Computed values

Crystal	Space group	System	Theory	Formation energy [eV]
CaSrNI	#186	neutral calcium vacancy (V<sub>Ca</sub>), 32 atoms per supercell, pure elements as reference	r²SCAN	4.76